r2SCAN meta-GGA gives Nb substituting for Rh at the Σ3 (111)[11̄0] symmetric tilt grain boundary in RhAl with the CsCl structure (solute at the most compressed Rh site of the GB, 1 atom per 0.61 nm²) (remark: not checked against measurements) a solute binding energy relative to a substitutional site in bulk RhAl, negative if bound of -0.68 eV.

RPBE gives an isolated Al adatom on Nb(100) (remark: the same calculation in r2SCAN+rVV10 missed its lab check on metal adatoms) an adatom adsorption energy, E_ads = E(slab+atom) − E(slab) − E(atom) of -3.843 eV.

r2SCAN+rVV10 gives polar orthorhombic ZrO₂ (space group Pca2_1) with 6.25% of the cations replaced by Y and 6.25% by V (cell and ions relaxed to zero stress, single Zr₂₈Y₂V₂O₆₄ SQS cell) a mean Y charge state from Bader partitioning, positive for electron loss of 2.26 e, a mean Zr charge state from Bader partitioning, positive for electron loss of 2.69 e, a mean V charge state from Bader partitioning, positive for electron loss of 2.36 e and a mean O charge state from Bader partitioning, positive for electron loss of -1.32 e.

a mean-field microkinetic model on RPBE//rev-vdW-DF2 (worse than guessing on published processes) predicts that thermal ALD of W on W(110) from WCl5, then O2, then H2 (doses: 10 Pa for 2 s then 100 Pa for 10 s then 100 Pa for 10 s, with 5 s purges) (remark: this model missed its lab check; saturation is unsure, as dense layers rebuild the surface; no growth of W, with solid WO3 favoured; that may be false, as this functional puts deposition too far uphill) has a net growth per cycle (GPC) of W at 100 °C of 0.00 atoms/nm².

TASK predicts that interstitial H near the interface of nitrided SiO2 on 4H-SiC(11-20) (3.7 Å into the 4H-SiC from interface 1, bonded to 1 C + 1 Si at charge +1, bonded to 3 Si at charge -1) (remark: one site in one model; the same calculation in HSE06 missed its lab check) has a defect effective U parameter centered on charge state 0 of -1.41 eV.

r2SCAN with HSE06 band edges predicts that Na on In's site in InAlP2 (P-4m2) has a trap level E_t − E_v (-/2-) of 0.98 eV and a trap depth E_c − E_t (-/2-) of 1.29 eV.

DFT (PBEsol) gives interstitial S at the ⟨100⟩ edge dislocation in cubic Ta (Im3̄m) (Burgers vector b = ⟨100⟩, ξ = ⟨011⟩, glide on (011), linear defect density of 1 per 9.3 Å) a nearest-neighbor distance of S in the bulk of 2.23 angstrom and a net charge on the sulfur atom from Löwdin population analysis, in the bulk of 0.29 e.

PBE0-D3(BJ)//ωB97X-D3(BJ) predicts that the product complex of the gas-phase ligand exchange Sb(N(CH3)2)3 + Zn(C2H5)2 → Sb(N(CH3)2)2(C2H5) + Zn(N(CH3)2)(C2H5) (singlet state) (remark: not checked against measurements) has a ΔH_298 with respect to the isolated reactants of -89.2 kJ mol⁻¹.

r2SCAN meta-GGA predicts that Cd migration by the vacancy mechanism in VN (P-6m2) (on V's site, paired with a vacancy of V) (remark: a structure wasn't relaxed in its final electronic state) has a net Bader charge of the Cd atom in the transition state of 0.98 e, a local magnetic moment on Cd in the transition state of 0.01 μB, a V_rel (saddle point) of 8.9 Å3, a shortest Cd–N separation in the transition-state geometry of 2.17 angstrom and a shortest Cd–V separation in the transition-state geometry of 2.64 angstrom.

r2SCAN+rVV10 gives bulk zinc blende (F-43m) GaN (remark: not checked against measurements) a volume per cation of 22.80 Å³ and an energy referenced to the bulk hexagonal wurtzite (P63mc) crystal of 13.6 meV per cation.

r2SCAN meta-GGA gives a pair made of Mg incorporated on the In sublattice and Mo incorporated on the In sublattice in cubic In₂O₃ (defect charge +2, sites: In (6 × O at 2.18 Å) and In (6 × O at 2.13–2.23 Å)) an atoms-in-molecules (AIM) charge of one indium atom 2.9 Å from the defect's center of 1.93 e, an atoms-in-molecules (AIM) charge of one oxygen atom 3.0 Å from the defect's center of -1.16 e, a 2-atom average QTAIM charge for the lower-valued of 2 kinds of O site 3.5 Å from the defect centre of -1.33 e, a q_Bader(O) for one atom 3.5 Å from the defect center (higher of 2 distinct values at this distance) of -1.16 e, an atoms-in-molecules (AIM) charge of one indium atom 3.6 Å from the defect's center of 1.93 e and an atoms-in-molecules (AIM) charge of one indium atom 4.0 Å from the defect's center of 1.93 e.

r2SCAN+rVV10 with HSE06 band edges gives H on Te's site in rhombohedral Bi2Te3 (R-3m) (on the 6c site with 3 Bi + 2 Te neighbours at a mean 3.36 Å) (remark: this method missed its lab check on levels) a ZPL energy for electron capture by the -2 charge state of 0.68 eV and a relaxation energy for electron capture in charge state -2 of 0.72 eV.

r2SCAN-D4//ωB97X-D3(BJ) gives the gas-phase dissociative electron attachment e⁻ + Zr(NMe2)3(SMe) → Zr(NMe2)2(SMe)⁻ + NMe2 (remark: not checked against measurements; a ground state's spin is unsure) a minimum energy thermochemically required for the reaction at 0 K of 3.45 eV.

HISS gives a P-site vacancy close to the Al₂O₃/InP(001) interface (In-terminated substrate) (1.9 Å into the InP from interface 2, the lower cation-terminated (001) face of InP against Al2O3, at a site bonded to 4 In) (remark: one site in one model; one charge is only metastable; the defect moves or rebonds away from this site; includes a wider rearrangement of the stack; the same calculation in HSE06 missed its lab check) an ε(+1/0) − E_VBM, InP of 1.93 eV.

rev-vdW-DF2 predicts that cyclo[CH₂CHCHCHCHCH]* → C₆H₆* + H* on Pt(111) (remark: not checked against measurements) has a reaction energy at infinite separation of the adsorbed species of -0.38 eV.

harmonic transition-state theory on r2SCAN+rVV10//rev-vdW-DF2 predicts that the bond scission HCOOH(a) → COOH(a) + H(a) on Ru(101̄5) with an ethylbenzene adlayer of 1.8 molecules/nm² (1.69 nm² cell, PhEt: ethylbenzene) (remark: the same calculation in rev-vdW-DF2 missed its lab check on clean surfaces' barriers; an adsorbed state may be short-lived; the saddle is mainly another motion than the bond's breaking) has a log10(k_1/s⁻¹), forward step, T = 200 °C of 10.8, a log10(k_1/s⁻¹), forward step, T = 300 °C of 11.2 and a log10(k_1/s⁻¹), forward step, T = 400 °C of 11.5.